Relaxed structures from a DFT study of an ordered monolayer of the alcohol C12H26O (R-OH → RO* + ½ H2, R = dodecyl) on bare Al(111)

They can include metastable forms, forms that only their symmetry keeps from distorting, and reference structures, such as a clean host or a free molecule. Many lattices were held, and may come from another functional. Learned potentials proposed many of the starting structures, and made any amorphous part.

A slab (12 Al, 12 C, 25 H and 1 O atoms), relaxed in rev-vdW-DF2 with the first 6 atoms held:
50
Lattice="-4.2304 -2.4424 0 0 -4.8848 0 0 0 42" pbc="T T F"
Al -2.82 -3.257 1
Al 0 -3.257 1
Al -1.41 -0.814 1
Al -1.41 -4.071 3.303
Al -2.82 -1.628 3.303
Al 0 -1.628 3.303
Al -4.227 -7.318 5.715
Al -2.82 -4.893 5.714
Al -1.405 -2.439 5.716
Al -1.359 -5.669 8.021
Al -2.825 -3.3 7.986
Al -0.053 -3.225 8.06
O -2.807 -1.63 9.212
C -2.695 -1.806 10.659
H -1.808 -2.446 10.826
H -1.777 -4.767 10.856
H -3.591 -2.362 10.996
H -3.482 -4.791 11.334
C -2.539 -5.369 11.39
C -2.103 -5.569 12.841
H -1.179 -1.296 12.856
H -1.114 -3.655 12.985
H -2.862 -6.155 13.394
C -1.833 -4.257 13.576
H -2.763 -3.658 13.623
H -0.358 -5.078 14.922
C -1.276 -4.462 14.984
H -0.257 -2.559 15.103
H -1.994 -5.055 15.584
C -0.954 -3.163 15.717
H -1.875 -2.554 15.811
H -3.659 -6.442 17
C -0.347 -3.388 17.1
H -3.553 -3.929 17.228
H -1.043 -3.993 17.714
C -0.01 -2.098 17.844
H -0.929 -1.491 17.96
H -2.694 -5.387 19.097
C -3.614 -4.783 19.217
H -2.59 -2.881 19.373
H -0.069 -2.959 19.827
C -3.279 -3.503 19.979
H -4.199 -2.898 20.1
H -1.725 -4.343 21.223
C -2.657 -3.762 21.352
H -1.672 -1.829 21.571
H -3.335 -4.406 21.941
C -2.361 -2.483 22.13
H -3.284 -1.909 22.314
H -1.901 -2.699 23.108

A slab (12 Al, 12 C, 25 H and 1 O atoms), relaxed in rev-vdW-DF2 with the first 6 atoms held:
50
Lattice="-4.2304 -2.4424 0 0 -4.8848 0 0 0 42" pbc="T T F"
Al -2.82 -3.257 1
Al 0 -3.257 1
Al -1.41 -0.814 1
Al -1.41 -4.071 3.303
Al -2.82 -1.628 3.303
Al 0 -1.628 3.303
Al -2.827 -4.86 5.717
Al -4.216 -2.457 5.713
Al -1.442 -2.46 5.734
Al -4.213 -5.699 7.998
Al -1.393 -0.806 7.993
Al -2.804 -3.256 8.524
O -2.672 -3.342 10.254
H -4.174 -6.972 11.01
H -2.066 -5.727 11.298
C -3.266 -2.64 11.339
C -2.277 -1.682 11.989
H -3.602 -3.389 12.083
H -1.325 -2.225 12.136
H -3.754 -5.515 13.179
C -2.786 -6.032 13.328
H -1.607 -4.217 13.36
C -1.809 -5.084 14.018
H -3.001 -1.998 14.002
H -0.837 -0.712 14.147
H -3.28 -4.089 15.258
C -2.303 -4.596 15.38
H -1.138 -2.774 15.436
H -2.5 -5.469 16.031
C -1.329 -3.652 16.081
H -0.351 -4.158 16.196
H -2.799 -2.679 17.337
C -1.819 -3.183 17.451
H -0.66 -1.357 17.52
H -2.01 -4.064 18.094
C -0.848 -2.242 18.159
H -4.098 -5.188 18.269
H -2.317 -6.161 19.418
C -1.341 -1.787 19.531
H -0.175 -4.853 19.634
H -1.541 -2.675 20.161
C -0.37 -0.861 20.258
H -3.622 -3.813 20.365
H -1.83 -4.778 21.522
C -0.865 -5.306 21.636
H -3.88 -5.945 21.784
H -1.081 -1.315 22.248
C -4.104 -6.851 22.371
H -3.151 -2.491 22.542
H -0.26 -4.086 23.351

A slab (12 Al, 12 C, 25 H and 1 O atoms), relaxed in rev-vdW-DF2 with the first 6 atoms held:
50
Lattice="-4.2304 -2.4424 0 0 -4.8848 0 0 0 42" pbc="T T F"
Al -2.82 -3.257 1
Al 0 -3.257 1
Al -1.41 -0.814 1
Al -1.41 -4.071 3.303
Al -2.82 -1.628 3.303
Al 0 -1.628 3.303
Al -2.833 -4.852 5.728
Al -4.215 -2.453 5.71
Al -1.442 -2.451 5.714
Al -0.001 -3.28 7.999
Al -1.404 -0.833 7.988
Al -2.814 -3.277 8.518
O -2.965 -3.292 10.246
H -1.138 -3.95 11.031
C -2.071 -3.43 11.342
H -1.101 -1.498 11.269
C -1.733 -2.082 11.966
H -2.677 -6.403 12.095
H -2.56 -4.075 12.097
H -0.096 -2.822 13.178
C -1.027 -2.238 13.313
H -0.05 -0.307 13.326
H -1.663 -2.841 13.99
C -0.696 -0.912 13.991
H -1.627 -5.212 14.12
H -3.323 -4.124 15.225
C -0.019 -1.087 15.349
H -3.25 -6.495 15.39
C -3.913 -7.096 16.042
H -0.673 -1.689 16.009
H -0.608 -4.057 16.16
H -2.329 -2.995 17.29
C -3.254 -2.397 17.407
H -2.245 -5.369 17.474
C -2.921 -5.97 18.112
H -3.919 -3.002 18.055
H -3.846 -5.369 18.219
H -1.357 -1.878 19.38
C -2.286 -6.168 19.487
H -1.282 -4.253 19.597
H -2.961 -1.896 20.115
C -1.969 -4.864 20.214
H -2.896 -4.266 20.311
H -0.42 -0.773 21.496
C -1.356 -5.078 21.599
H -0.378 -3.136 21.772
H -2.036 -5.706 22.202
C -1.072 -3.775 22.342
H -1.999 -3.198 22.495
H -0.625 -3.961 23.331

A slab (28 Al, 24 C, 50 H and 2 O atoms), relaxed in rev-vdW-DF2 with the first 14 atoms held:
104
Lattice="-9.8709 -2.4424 0 0 -4.8848 0 0 0 42" pbc="T T F"
Al -7.051 -5.699 1
Al -4.23 -5.699 1
Al -8.461 -3.257 1
Al -5.641 -3.257 1
Al -2.82 -3.257 1
Al 0 -3.257 1
Al -1.41 -0.814 1
Al -8.461 -6.513 3.303
Al -7.051 -4.071 3.303
Al -4.23 -4.071 3.303
Al -1.41 -4.071 3.303
Al -5.641 -1.628 3.303
Al -2.82 -1.628 3.303
Al 0 -1.628 3.303
Al -8.501 -4.899 5.628
Al -5.689 -4.935 5.62
Al -2.815 -4.908 5.611
Al -0.034 -4.889 5.648
Al -4.261 -2.467 5.635
Al -7.061 -2.448 5.658
Al -1.394 -2.424 5.792
Al -5.667 -3.37 7.903
Al -2.901 -3.393 7.921
Al -8.462 -3.196 7.902
Al -4.181 -5.767 7.976
Al -7.161 -5.642 8.067
Al -0.057 -3.298 8.209
Al -1.433 -0.838 8.272
O -5.642 -1.731 9.13
O -0.647 -2.054 9.592
C -5.523 -1.931 10.582
H -2.215 -2.889 10.689
H -4.708 -2.664 10.729
H -4.395 -5.005 10.751
C -1.182 -2.51 10.852
H -6.471 -2.385 10.928
H -0.562 -3.364 11.18
C -5.204 -5.521 11.308
H -6.081 -4.846 11.288
H -9.202 -2.813 11.441
H -1.81 -0.575 11.553
C -1.179 -1.416 11.902
C -9.665 -3.343 12.297
H -8.999 -4.202 12.518
C -4.732 -5.77 12.742
H -3.924 -1.638 12.723
H -3.464 -4.024 12.756
H -1.679 -1.825 12.803
H -7.956 -6.153 13.151
H -5.545 -6.212 13.348
H -0.582 -4.041 13.305
C -4.209 -4.504 13.422
H -5.031 -3.77 13.536
C -9.749 -2.427 13.518
C -8.419 -6.724 13.981
H -7.712 -2.659 14.221
H -0.334 -0.545 14.36
H -2.756 -5.522 14.651
C -3.559 -4.773 14.779
H -2.242 -3.056 14.759
H -9.286 -4.993 14.939
H -6.787 -4.651 14.954
C -8.594 -5.818 15.2
C -2.975 -3.528 15.444
H -4.299 -5.237 15.459
H -3.773 -2.777 15.596
C -7.296 -5.232 15.749
H -9.101 -6.388 16.005
H -6.603 -6.055 16.014
H -1.486 -4.57 16.612
H -8.198 -3.511 16.704
H -5.701 -3.177 16.747
C -2.294 -3.831 16.776
H -1.004 -2.091 16.809
C -7.511 -4.339 16.971
H -3.019 -4.326 17.451
C -6.214 -3.762 17.536
C -1.724 -2.601 17.478
H -2.537 -1.875 17.658
H -8.029 -4.918 17.76
H -5.527 -4.591 17.79
H -7.104 -2.049 18.521
H -4.61 -1.727 18.522
H -0.178 -3.605 18.608
C -6.416 -2.882 18.769
C -1.04 -2.937 18.801
H -9.784 -3.536 18.945
C -5.108 -2.312 19.318
H -1.736 -3.524 19.431
H -6.923 -3.467 19.559
H -4.419 -3.145 19.557
C -0.569 -1.715 19.584
H -1.443 -1.08 19.829
H -5.981 -5.478 20.338
H -8.805 -5.12 20.611
C -5.303 -1.436 20.554
H -4.349 -5.9 20.91
C -9.699 -4.522 20.869
H -8.631 -2.639 21.121
H -5.746 -2.011 21.383
H -0.468 -2.744 21.478
C -9.286 -3.31 21.698
H -0.295 -0.282 22.007
H -8.745 -3.606 22.609

A slab (28 Al, 24 C, 50 H and 2 O atoms), relaxed in rev-vdW-DF2 with the first 14 atoms held:
104
Lattice="-9.8709 -2.4424 0 0 -4.8848 0 0 0 42" pbc="T T F"
Al -7.051 -5.699 1
Al -4.23 -5.699 1
Al -8.461 -3.257 1
Al -5.641 -3.257 1
Al -2.82 -3.257 1
Al 0 -3.257 1
Al -1.41 -0.814 1
Al -8.461 -6.513 3.303
Al -7.051 -4.071 3.303
Al -4.23 -4.071 3.303
Al -1.41 -4.071 3.303
Al -5.641 -1.628 3.303
Al -2.82 -1.628 3.303
Al 0 -1.628 3.303
Al -2.823 -4.957 5.606
Al -8.496 -4.892 5.604
Al -5.64 -4.914 5.631
Al -7.022 -2.47 5.62
Al -0.014 -0.034 5.633
Al -4.265 -2.479 5.741
Al -1.392 -2.46 5.74
Al -7.158 -5.595 7.867
Al -2.836 -3.511 7.881
Al -8.364 -3.15 7.921
Al -0.039 -3.38 8.1
Al -4.201 -5.844 8.177
Al -5.606 -3.397 8.2
Al -1.403 -0.947 8.212
O -5.047 -2.109 9.516
O -0.483 -2.14 9.499
H -6.372 -5.751 10.559
H -2.004 -3.003 10.64
C -0.969 -2.62 10.776
C -5.6 -1.638 10.77
H -3.869 -5.29 10.948
H -0.333 -3.476 11.072
H -6.105 -2.485 11.27
H -8.966 -2.879 11.493
H -1.545 -0.683 11.505
C -4.476 -5.938 11.613
C -0.938 -1.545 11.841
H -3.809 -1.871 11.941
C -9.425 -3.507 12.282
H -8.75 -4.376 12.411
H -5.589 -4.288 12.467
H -1.464 -1.959 12.724
C -4.927 -5.106 12.814
H -3.09 -3.973 12.827
H -7.932 -6.184 13.435
H -5.532 -5.717 13.509
H -0.441 -4.396 13.5
C -3.724 -4.517 13.555
C -9.539 -2.741 13.602
H -3.095 -5.344 13.937
H -7.436 -2.845 14.14
C -8.257 -2.1 14.127
H -4.674 -2.731 14.331
H -0.059 -0.994 14.373
C -4.074 -3.582 14.711
H -2.174 -2.542 14.701
H -7.122 -4.721 15.396
H -4.72 -4.11 15.436
C -2.832 -3.053 15.432
C -8.458 -6.412 15.533
H -9.369 -5.78 15.537
H -2.242 -3.91 15.814
H -6.355 -6.191 16.014
C -7.285 -5.59 16.062
H -8.669 -2.361 16.232
H -3.725 -1.237 16.202
C -3.142 -2.098 16.583
H -1.237 -1.068 16.564
H -6.292 -3.312 17.334
H -3.797 -2.606 17.315
C -1.888 -1.589 17.295
C -7.497 -5.098 17.495
H -8.459 -4.552 17.554
H -1.299 -2.454 17.66
H -5.405 -4.732 17.905
C -6.371 -4.196 17.997
H -2.772 -4.669 18.101
H -7.601 -5.971 18.169
H -0.283 -4.505 18.451
C -2.186 -0.651 18.464
C -0.929 -5.038 19.176
H -2.838 -1.171 19.193
H -5.36 -1.934 19.265
C -6.551 -3.729 19.441
H -7.517 -3.196 19.539
H -0.339 -1.022 19.526
H -4.456 -3.352 19.81
C -5.419 -2.82 19.925
H -1.802 -3.246 20.011
H -6.62 -4.61 20.107
H -9.161 -5.552 20.388
C -1.224 -4.121 20.362
C -9.83 -6.092 21.079
H -1.881 -4.652 21.076
C -5.586 -2.371 21.375
H -9.264 -6.948 21.484
H -6.53 -1.818 21.514
H -4.763 -1.713 21.695
H -0.192 -2.975 21.917
H -5.608 -3.237 22.057

A slab (28 Al, 24 C, 50 H and 2 O atoms), relaxed in rev-vdW-DF2 with the first 14 atoms held:
104
Lattice="-9.8709 -2.4424 0 0 -4.8848 0 0 0 42" pbc="T T F"
Al -7.051 -5.699 1
Al -4.23 -5.699 1
Al -8.461 -3.257 1
Al -5.641 -3.257 1
Al -2.82 -3.257 1
Al 0 -3.257 1
Al -1.41 -0.814 1
Al -8.461 -6.513 3.303
Al -7.051 -4.071 3.303
Al -4.23 -4.071 3.303
Al -1.41 -4.071 3.303
Al -5.641 -1.628 3.303
Al -2.82 -1.628 3.303
Al 0 -1.628 3.303
Al -9.868 -7.326 5.645
Al -8.466 -4.841 5.643
Al -4.247 -2.474 5.613
Al -7.091 -2.443 5.602
Al -1.406 -2.445 5.617
Al -5.633 -4.898 5.671
Al -2.837 -4.895 5.664
Al -7.114 -5.721 7.934
Al -5.761 -3.238 7.947
Al -4.22 -5.804 7.969
Al -9.864 -5.719 7.979
Al -2.775 -3.251 7.968
Al -1.37 -0.847 7.963
Al -8.474 -3.294 8.682
O -4.252 -4.121 9.072
O -8.417 -3.302 10.44
C -4.223 -3.908 10.541
H -6.18 -4.819 10.603
H -4.369 -2.821 10.679
H -9.788 -6.663 10.868
H -3.205 -4.168 10.882
H -1.123 -1.497 11.144
C -5.302 -4.699 11.264
C -9.276 -2.642 11.352
H -4.936 -5.715 11.501
C -0.451 -1.138 11.951
H -6.252 -3.035 12.231
H -8.66 -2.216 12.172
H -9.806 -4.475 12.347
C -5.776 -3.987 12.533
H -7.566 -5.171 12.599
H -1.786 -4.463 12.658
H -3.011 -1.745 13.008
C -1.258 -0.466 13.062
H -4.917 -3.728 13.182
C -6.785 -4.833 13.307
H -6.289 -5.748 13.686
C -2.267 -1.388 13.749
H -0.558 -4.956 13.826
H -7.969 -3.197 14.08
H -1.744 -2.293 14.116
H -9.194 -5.371 14.526
H -3.53 -4.704 14.542
C -7.45 -4.094 14.467
C -2.986 -5.593 14.916
H -4.719 -2.009 14.972
C -8.445 -4.964 15.235
H -6.675 -3.719 15.165
H -2.229 -5.204 15.626
H -7.918 -5.844 15.655
C -3.96 -1.611 15.674
H -9.699 -3.345 15.938
H -3.417 -2.493 16.067
H -5.203 -4.892 16.422
C -9.168 -4.222 16.358
H -1.039 -3.064 16.413
C -4.661 -5.771 16.824
H -6.405 -2.165 16.93
H -8.422 -3.813 17.066
C -0.288 -2.658 17.121
H -9.626 -5.98 17.533
H -3.896 -5.362 17.514
C -5.636 -1.758 17.615
H -1.542 -1.046 17.846
H -5.099 -2.636 18.024
H -6.846 -5.002 18.336
H -2.754 -3.195 18.338
C -1.003 -1.924 18.255
C -6.322 -5.885 18.752
H -8.084 -2.253 18.865
C -1.981 -2.806 19.031
H -0.248 -1.515 18.954
H -5.552 -5.484 19.44
H -1.445 -3.695 19.416
C -7.316 -1.844 19.551
H -3.185 -1.188 19.809
H -6.795 -2.722 19.981
H -8.529 -5.077 20.234
C -2.661 -2.083 20.194
H -4.432 -3.354 20.287
C -8.006 -5.948 20.671
H -9.784 -7.205 20.819
H -1.885 -1.706 20.888
C -3.645 -2.969 20.957
H -7.236 -5.532 21.348
H -3.133 -3.84 21.399
C -8.995 -6.795 21.472
H -4.141 -2.419 21.773
H -8.488 -2.763 21.953
H -9.488 -6.207 22.262

A slab (16 Al, 12 C, 25 H and 1 O atoms), relaxed in rev-vdW-DF2 with the first 8 atoms held:
54
Lattice="2.8203 4.8848 0 -2.8203 4.8848 0 0 0 42" pbc="T T F"
Al 0 1.628 1
Al -1.41 4.071 1
Al 1.41 4.071 1
Al 0 6.513 1
Al 0 3.257 3.303
Al -1.41 5.699 3.303
Al 1.41 5.699 3.303
Al 0 8.141 3.303
Al 2.813 4.886 5.633
Al -1.406 2.445 5.714
Al 1.395 2.448 5.717
Al -0.003 4.878 5.706
Al -0.013 6.52 7.996
Al -0.009 1.573 8.111
Al -1.46 4.102 8.06
Al 1.462 4.1 8.108
O -0.044 3.238 9.294
H -0.15 5.364 10.627
C -0.243 3.231 10.755
H -1.315 3.01 10.92
H 0.352 2.396 11.168
C 0.138 4.577 11.353
H 1.238 4.65 11.459
H -0.36 7.012 12.361
H -1.655 4.821 12.526
C -0.559 4.886 12.678
C -0.205 6.286 13.185
H -0.31 4.13 13.447
H 0.878 6.331 13.423
H 0.725 1.823 14.142
H 2.06 3.97 14.06
C -1.017 6.732 14.399
C -0.645 8.131 14.892
H -0.889 6.003 15.223
H 0.43 8.151 15.161
H 0.27 3.7 15.814
H 1.623 5.835 15.766
C 1.344 3.711 16.088
C 1.723 5.104 16.593
H -0.025 0.228 16.873
H 1.45 2.981 16.913
H -0.189 5.561 17.498
H 1.176 7.69 17.478
C 0.882 5.566 17.783
C 1.261 6.953 18.301
H -0.492 2.071 18.598
H 0.977 4.83 18.605
H -2.107 4.674 19.196
H -0.657 7.414 19.186
C 0.409 7.416 19.484
C -2.022 3.918 19.995
H -0.977 3.93 20.348
H 0.495 6.678 20.304
H 0.159 9.124 20.831

A slab (16 Al, 12 C, 25 H and 1 O atoms), relaxed in rev-vdW-DF2 with the first 8 atoms held:
54
Lattice="-5.6405 0 0 0 -4.8848 0 0 0 42" pbc="T T F"
Al -2.82 -3.257 1
Al 0 -3.257 1
Al -4.23 -0.814 1
Al -1.41 -0.814 1
Al -4.23 -4.071 3.303
Al -1.41 -4.071 3.303
Al -2.82 -1.628 3.303
Al 0 -1.628 3.303
Al -1.422 -2.451 5.65
Al -2.833 -4.87 5.713
Al -0.001 -4.873 5.708
Al -4.238 -2.484 5.658
Al -4.229 -0.887 7.929
Al -0.042 -3.244 8.047
Al -1.418 -0.836 8.013
Al -2.775 -3.252 8.068
O -4.278 -4.153 9.219
C -4.463 -4.52 10.629
H -5.46 -0.112 10.686
H -3.695 -0.396 10.855
H -2.512 -2.354 11.038
H -5.004 -2.522 11.22
C -4.373 -3.352 11.592
C -2.957 -2.867 11.915
H -2.309 -3.745 12.11
H -4.848 -3.692 12.534
H -1.087 -0.91 12.707
H -3.601 -1.076 12.963
C -2.942 -1.948 13.139
C -1.554 -1.46 13.549
H -0.899 -2.333 13.741
H -3.397 -2.489 13.994
H -5.33 -4.472 14.459
H -2.215 -4.562 14.587
C -1.59 -0.569 14.792
C -0.212 -0.122 15.277
H -5.23 -1.012 15.496
H -2.104 -1.113 15.609
H -4.041 -3.077 16.125
H -0.909 -3.229 16.297
C -0.264 -4.104 16.509
C -4.526 -3.621 16.96
H -3.878 -4.496 17.162
H -0.756 -4.645 17.342
H -2.703 -1.692 17.777
H -5.205 -1.841 17.994
C -4.557 -2.718 18.194
C -3.169 -2.238 18.62
H -2.521 -3.116 18.803
H -5.033 -3.26 19.035
H -3.821 -0.456 19.697
C -3.192 -1.347 19.86
H -2.182 -1.001 20.13
H -3.604 -1.889 20.728

A slab (16 Al, 12 C, 25 H and 1 O atoms), relaxed in rev-vdW-DF2 with the first 8 atoms held:
54
Lattice="-5.6405 0 0 0 -4.8848 0 0 0 42" pbc="T T F"
Al -2.82 -3.257 1
Al 0 -3.257 1
Al -4.23 -0.814 1
Al -1.41 -0.814 1
Al -4.23 -4.071 3.303
Al -1.41 -4.071 3.303
Al -2.82 -1.628 3.303
Al 0 -1.628 3.303
Al -1.369 -2.463 5.616
Al -2.828 -0.007 5.623
Al -5.586 -0.008 5.667
Al -4.232 -2.433 5.831
Al -1.462 -0.818 7.848
Al -2.679 -3.302 7.954
Al -5.546 -3.312 8.2
Al -4.223 -0.825 8.182
O -4.874 -2.053 9.539
H -0.873 -1.344 10.628
C -5.456 -1.643 10.798
H -4.903 -0.749 11.136
H -3.484 -3.679 11.334
H -0.33 -3.612 11.498
C -5.377 -2.743 11.84
C -3.954 -3.174 12.202
H -3.336 -2.274 12.397
H -0.248 -2.367 12.748
H -2.062 -0.222 12.988
H -4.573 -0.084 13.251
C -3.925 -4.088 13.428
C -2.531 -4.563 13.834
H -1.883 -3.685 14.027
H -4.385 -3.553 14.283
H -0.658 -1.561 14.73
H -3.18 -1.465 14.872
C -2.554 -0.573 15.074
C -1.172 -1.02 15.549
H -0.547 -0.129 15.758
H -3.062 -0.033 15.897
H -4.983 -2.929 16.409
H -1.855 -2.795 16.584
C -1.214 -1.915 16.789
C -5.473 -2.385 17.242
H -4.832 -1.504 17.441
H -1.709 -1.369 17.618
H -3.641 -4.303 18.059
H -0.504 -4.163 18.282
C -5.499 -3.284 18.478
C -4.108 -3.76 18.903
H -3.463 -2.881 19.089
H -0.335 -2.742 19.319
H -4.758 -0.661 19.975
C -4.129 -4.656 20.14
H -3.118 -0.119 20.406
H -4.537 -4.118 21.011
